Simulation summary

At the scalar-relativistic ωB97M-V level, an isolated system of one neutral lanthanum atom and one neutral tungsten atom (lowest-energy electronic solution found, head-on encounter, energy as ECM) (remark: not checked against measurements; lacks spin-orbit coupling, which matters here) shows a distance of closest approach (at 1 eV) of 1.872 Å, a distance of closest approach (at 3 eV) of 1.813 Å, a distance of closest approach (at 10 eV) of 1.674 Å, a distance of closest approach (at 30 eV) of 1.490 Å, a distance of closest approach (at 100 eV) of 1.244 Å and a distance of closest approach (at 300 eV) of 1.006 Å.
According to rev-vdW-DF2, the reaction CH3C(CH)NCHCHNC(CH)CH3* → CH3C(CH)NCHCHN* + CH3CCH* on Al/Ni-terminated NiAl(110) (remark: this method missed its lab check) has an activation barrier from the adsorbed reactant of 1.33 eV.
At the r2SCAN-D4//ωB97X-D3(BJ) level, the gas-phase dissociative electron attachment e⁻ + ZrCl3(OSiMe3) → ZrCl3 + OSiMe3⁻ (remark: not checked against measurements) shows a thermochemical threshold energy at 0 K of 2.86 eV.
According to r2SCAN+rVV10//rev-vdW-DF2, solid Ga(C4H11N)(Me)Cl2 (C4H11N has SMILES CC(C)(C)N) (molecular crystal, space group P212121, 4 formula units per primitive cell, hypothetical packing copied from the Al analogue) (remark: the same calculation in rev-vdW-DF2 missed its lab check on differences between like compounds) has a static sublimation energy (no vibrations) of 121.2 kJ/mol and a sublimation enthalpy at 298 K of 115.8 kJ/mol.
According to r2SCAN meta-GGA, the APB on (110) in AlAs [F-43m] (with in-plane displacement from the ideal configuration, normal strain ε⊥ = +3%, including work against constant σ⊥, fault repeat distance 31 Å) (remark: not checked against measurements) has a calculated band gap narrowing of 0.435 eV, a valence band edge relative to the perfect crystal's of 0.329 eV and a conduction band edge relative to the perfect crystal's of -0.106 eV.
According to ωB97M-V//ωB97X-D3(BJ), the gas-phase fragmentation of SiF3(OSiH3) into separated SiH3O⁺ (isomerized) and SiF3⁻ ions by inelastic electron scattering (remark: not checked against measurements) has a thermochemical threshold energy at 0 K of 9.78 eV.
At the r2SCAN+rVV10 level, the reaction O-GaMe2* + N2O → O-GaMe(OMe)* + N2 (oxidant's insertion; following O-H* + GaMe3 → O-GaMe2* + CH4; the grafted Ga is bonded to one O and one OH of the surface) on hydroxylated β-Ga2O3(010) with a terminal-OH coverage of 5.8 per nm² and a bridging-OH coverage of 5.8 per nm² (lateral cell area of 1.37 nm²) shows a length of the new Ga-O bond in the product of 1.83 Å and a length of the new C-O bond in the product of 1.42 Å.
According to HSE06 hybrid DFT, interstitial Fe in monoclinic HfO2 [P21/c] (charge +1, spin 3/2, about Ci symmetry, nucleus: Hf with 7 O at 2.04 to 2.24 Å, 3.8 Å from the atom with the most spin, mean of 2 alike) (remark: hardly checked against measurements for such a metal; the isotropic part lacks core polarization) has a principal ¹⁷⁷Hf hyperfine value (smallest in size) of 1.52 MHz, a principal ¹⁷⁷Hf hyperfine value (middle in size) of 1.64 MHz and a principal ¹⁷⁷Hf hyperfine value (largest in size) of 2.15 MHz.
At the ωB97M-V//ωB97X-D3(BJ) level, gaseous GeMe2(NHtBu) (name: (tert-butylamido)dimethylgermanium) (remark: not checked against measurements) shows an adiabatic ionization energy of 5.66 eV.
At the transition-state theory on ωB97M(2)//PBE0-D3(BJ) level, the gas-phase reaction Rh(MeCp)(chd) + NH3 → Rh(NH2)(chd) + MeCpH (chd: 1,3-cyclohexadiene) (remark: not checked against measurements; the saddle lies below the separated products; the barrier from the reactants' complex may be much higher) shows a log10 of the rate per molecule in s⁻¹ under 100 Pa of the co-reactant (200 °C) of -17.4, a log10 of the rate per molecule in s⁻¹ under 100 Pa of the co-reactant (300 °C) of -14.0 and a log10 of the rate per molecule in s⁻¹ under 100 Pa of the co-reactant (400 °C) of -11.5.
At the r2SCAN+rVV10 level, polar o-HfO2 with 6.25% of the cations replaced by Al, placed by filling adjacent cation planes normal to its b axis in turn, and 1.56% of the O sites vacant for compensation (Hf30Al2O63 cell at its equilibrium lattice parameters) shows a volume per cation site of 33.03 Å³ and a mean polar displacement of the anions from their fluorite sites of 0.236 Å.
At the DD-PBE0 on HSE06 geometries level, a Cu atom occupying a Si lattice site (CuSi) in 4H-SiC [P6_3mc] (4H polytype, charge +1, spin 1, on the hexagonal site of Si, about C1 symmetry, nucleus: C with 3 Si at 1.88 to 1.90 Å and 1 Cu at 2.02 Å, 3.27 Å from the atom with the most spin) shows an isotropic ¹³C hyperfine coupling a of 5.25 MHz, an axial ¹³C hyperfine coupling b (A∥ = a + 2b) of 3.65 MHz and a net spin on the atom (in its Voronoi cell) of 0.081 electrons.
According to HSE06 at r2SCAN's lattice, a C atom occupying an Al lattice site neighboring a Ga atom occupying an Al lattice site (CAl–GaAl) in alpha-Al2O3 [R-3c] (charge +1, C1 symmetry, local vibrational mode: the 3rd highest of 3, mostly of atoms other than the defect's C) (remark: its lab check passed, but had no case like this) has a harmonic wavenumber of 1078 cm-1.
According to PBE0-D3(BJ)//ωB97X-D3(BJ), dissociative electron ionisation of an isolated WI2 molecule into WI⁺, atomic iodine and 2 outgoing electrons (remark: not checked against measurements; includes a large, rough spin-orbit shift) has a thermochemical threshold energy at 0 K of 10.82 eV.
At the r2SCAN meta-GGA level, interstitial C at the asymmetric 33.6° grain boundary (-2 -13 5)/(-3 -3 2) (Σ33) in bcc Mo (site ranked 24 of 76 from the most stable by a learned potential, 0.72 solute atoms per nm²) shows a shortest C-Mo distance of 2.08 Å, a Bader charge of the C solute of -1.53 e and a Voronoi volume of the C solute of 9.9 Å³.
According to transition-state theory on CCSD(T)//PBE0-D3(BJ), the gas-phase reaction SiH3(NMe2) + H2O → SiH2(NMe2)(OH) + H2 (remark: not checked against measurements; the barrier from the reactants' complex may be much higher) has a log10 of the rate per molecule in s⁻¹ under 100 Pa of the co-reactant (200 °C) of -13.0, a log10 of the rate per molecule in s⁻¹ under 100 Pa of the co-reactant (300 °C) of -10.4 and a log10 of the rate per molecule in s⁻¹ under 100 Pa of the co-reactant (400 °C) of -8.5.
At the GGA-PBEsol level, a 3-atom Mo cluster on α-cristobalite SiO2(101) with 2.4 OSiMe3 and 2.4 OH per nm² (lowest form found, unreacted with the surface) (remark: the same calculation in r2SCAN+rVV10 missed its lab check; may include a change of the surface itself; an atom lies within the surface; rests on an intact structure that is metastable against reacting with the surface; the program warned about an electronic state) shows an energy per atom relative to the bulk metal of 4.21 eV and a binding energy per atom against free atoms (positive if bound) of 2.91 eV.
According to r2SCAN+rVV10 on r2SCAN geometries, an extra Cu atom in borosilicate glass with four B to 15 Si (Fermi level at mid-gap) (remark: not checked against measurements; the glass is a bond-switching model) has a most stable charge state of 1 e.
According to GGA-PBEsol, AlN:Sc (41.7 cat%), layered hexagonal structure with the layers fixed flat (unstressed, disorder represented by a single Al28Sc20N48 quasirandom cell) (remark: not checked against measurements) has an energy relative to the wurtzite phase of 6.3 meV per formula unit.
At the HSE06 hybrid DFT level, polar orthorhombic (Pca21) ZrO2 with Ce on 9.38% of the cation sites (stress-free, one quasi-random Zr29Ce3O64 cell, single domain, axis 1 the long one and 3 along the polarization as counted from fluorite) (remark: not checked against measurements) shows a piezoelectric constant d33 of -1.9 pm/V, a piezoelectric constant d31 of -4.3 pm/V, a piezoelectric constant d32 of -2.3 pm/V, a piezoelectric constant d15 of -3.9 pm/V, a piezoelectric constant d24 of 7.8 pm/V and a piezoelectric constant d33,f of a clamped film (along c) of -3.87 pm/V.
According to r2SCAN meta-GGA, an interstitial fluorine impurity at the (011) twin plane of NiSi (MnP prototype) (solute concentration per unit boundary area: 1.51 nm⁻²) (remark: not checked against measurements) has a segregation energy from the same sort of site in bulk NiSi (negative if bound) (most stable site) of -0.55 eV.
According to optB88-vdW//rev-vdW-DF2, Co(PF3)4 on the Si-terminated (111) surface of CoSi2 (remark: the same calculation in rev-vdW-DF2 missed its lab check; the surface itself rearranges) has a formation energy (against Co(s), HF(g), PH3(g) and H2(g)) of -8.43 eV.
According to r2SCAN + transition-state theory with r2SCAN vibrations, interstitial Li in Al3Li [Pm-3m] (remark: this method missed its lab check on diffusion in compounds) has a log10 of the defect's own diffusion coefficient in cm²/s at 300 °C of -4.0.
At the HSE06 hybrid DFT level, a Ge dangling bond (backed by three Ge) near the interface of Al2O3 on Ge(001) (0.6 Å into the Ge from interface 2, the lower (001) face of Ge against Al2O3, total charge +1, reaction: Ge-H + H on an anion → bare Ge + H2) (remark: one path at one site in one model; the path dips below its start; the reactants have a lower arrangement; not checked against measurements) shows an energy of the initial state relative to the neutral dangling bond alone, H2 in the gas and a hole at the valence edge of Ge of -1.72 eV.
At the r2SCAN-D4//ωB97X-D3(BJ) level, the gas-phase dissociative ionization e⁻ + Ir(acac)(CO) → Ir(acac)⁺ + CO + 2 e⁻ (acac: acetylacetonato) (remark: not checked against measurements) shows a thermochemical threshold energy at 0 K of 10.29 eV.
At the CCSD(T)//PBE0-D3(BJ) level, the gas-phase reaction InF3 + H2O → InF2(OH) + HF (remark: not checked against measurements) shows a reaction enthalpy at 298 K of 14.4 kJ/mol.
At the B2GP-PLYP-D3(BJ)//ωB97X-D3(BJ) level, the CF3OCFCF⁻ + F fragmentation pathway of electron attachment to an isolated CF3OCF=CF2 molecule (parent molecule: perfluoro(methyl vinyl ether)) (remark: not checked against measurements) shows a thermochemical threshold energy at 0 K of 2.78 eV.
According to r2SCAN meta-GGA, an O atom (of a hydroxyl; neighbours Ga at 1.95 Å (which has 4 O), Ga at 2.07 Å (5 O), In at 2.53 Å (6 O); H at 0.981 Å; 0.98 Å from the defect) at interstitial H (charge -1; as a hydroxyl; nearest metals Ga at 2.5 Å, Ga at 2.5 Å, Zn at 2.6 Å, Zn at 3.0 Å and In at 3.3 Å) in a-InGaZnO4 (remark: such values missed their lab check; a learned potential made the glass; it may ionize in a larger cell; metals trap two of the electrons, and in HSE06 such forms are almost never as stable as charge +1; includes a lasting rearrangement of the glass; the sign means little, as η is near 1) has a quadrupole coupling C_Q of ¹⁷O of 5.96 MHz and a field-gradient asymmetry η of 0.91.
At the rev-vdW-DF2 level, CH3C(CH)C(CH2)CH3 adsorbed on the Ru (0001) facet shows a net Bader charge on the adsorbate of -0.65 e, a work function change on adsorption (one adsorbate per 1.02 nm²) of -0.89 eV and a highest harmonic wavenumber of the adsorbate of 3009 cm-1.
According to rev-vdW-DF2 with HSE06 band edges, a Mg atom occupying a Mo lattice site (MgMo) in 2H-MoS2 (Δμi = 0 for all elements, relative to the elemental phases) (remark: not checked against measurements) has a formation energy with Fermi level in mid gap of 3.05 eV and a most stable charge with Fermi level in mid gap of -1 e.
According to scalar-relativistic r2SCAN, an isolated system of one neutral nitrogen atom and one neutral cesium atom (lowest-lying state found, unrestricted orbitals) has a net number of unpaired spins (2 Å apart) of 2 and a net number of unpaired spins (2.2 Å apart) of 2.
At the ωB97X-D3(BJ) level, gaseous InMe(vinyl)⁻ (singlet, anion of: methyl(vinyl)indium) shows a Hirshfeld charge on the In atom of -0.12 e, a Hirshfeld charge on the methyl ligand of -0.42 e and a Hirshfeld charge on the vinyl ligand of -0.47 e.